Simulation summary

[DFT (PBEsol)] Te2W, 2D sheet: conduction band minimum below the vacuum level = 3.54 eV
[DFT (PBE)] o-HfO2(100) surface (space group Pca21), 10.4 Å thick film: conduction band minimum below the vacuum level = 2.80 eV [expt.: HfO2 (phase not stated): electron affinity = 2.5 eV]
[DFT (PBEsol)] ordered Mg0.25Cd0.5Hg0.25Se(010) surface (space group Cm), 8.6 Å thick film: conduction band minimum below the vacuum level = 4.39 eV
[DFT-LDA] NNaSn(11-20) surface (space group P63mc), 10.0 Å thick film: conduction band minimum below the vacuum level = 2.91 eV
[HSE06@PBE] AlO4Ta(010) surface (space group C2/c), 10.0 Å thick film: conduction band minimum below the vacuum level = 3.10 eV
[PBE+D3] gamma-GaSe (space group R3m), 2D sheet, 3 layers thick: conduction band minimum below the vacuum level = 3.94 eV [expt.: GaSe (phase not stated): electron affinity = 3.35 eV]
[DFT (r2SCAN)] zinc-blende InSb (space group F-43m), (110) surface, 13.8 Å film: conduction band minimum below the vacuum level = 3.95 eV [expt.: electron affinity = 4.59 eV (single crystal, (110) face, photoelectric threshold minus gap)]
[rev-vdW-DF2] ordered Sn0.5Si0.5O2(010) surface (space group Cmmm), 16.1 Å thick film: conduction band minimum below the vacuum level = 5.76 eV
[rev-vdW-DF2] GeMgO6Si2 (space group R3), 2D sheet, 1-layer (remark: doubtful): conduction band minimum below the vacuum level = 1.55 eV
[DFT-LDA] ordered Ga0.5Al0.5N(11-20) surface (space group R3m), 9.4 Å thick film: conduction band minimum below the vacuum level = 3.87 eV
[PW91] ordered Si0.5Ge0.5O2(100) surface (space group Cmmm), 12.3 Å thick film: conduction band minimum below the vacuum level = 5.55 eV
[PBEsol+D3] Cd2MgS2Se(11-20) surface (space group P3m1), 6.3 Å thick film: conduction band minimum below the vacuum level = 3.71 eV
[DFT (PBEsol)] Mg2STe (space group P3m1), (11-20) surface, 10.7 Å film: conduction band minimum below the vacuum level = 3.29 eV
[DFT-LDA] Pb2Se3Sn(100) surface (space group I4/mmm), 4.3 Å thick film: conduction band minimum below the vacuum level = 3.78 eV
[DFT (PBE)] ordered Ga0.4Al0.6As0.4Sb0.6(010) surface (space group Cm), 4.3 Å thick film: conduction band minimum below the vacuum level = 3.71 eV
[optB88-vdW] HfSnO4 (space group Cmmm), (100) surface, 13.5 Å film: conduction band minimum below the vacuum level = 6.51 eV